{"formula": "HfZrC2", "sg": "P4/mmm", "case": "(110) surface, 4.6 Å film", "xc": "PW91", "work function [eV]": 3.02}
{"formula": "high-temperature clinoenstatite (MgSiO3)", "sg": "C2/c", "case": "(001) surface, 5.0 Å film", "xc": "DFT-PBE", "ionization energy [eV]": 5.75}
{"formula": "TaNbP2", "sg": "Imm2", "xc": "DFT-PBE", "formation energy [eV per atom]": -0.99}
{"formula": "ordered Cd0.5Hg0.5Te", "sg": "R3m, rhombohedral", "case": "neutral Cd-site vacancy (site 2 of 2), 32-atom cell", "xc": "DFT-PBEsol", "mean outward shift of the defect site's first shell of neighbours [Å]": -0.275, "largest shift of a host atom [Å]": 0.382}